Compound, Symmetry, Theory, net magnetic moment μ [μB per atom]
Zr3Co, Cmcm, DFT (r2SCAN), 0.00
NaGeSbTe3, P3m1, r2SCAN+rVV10, 0.00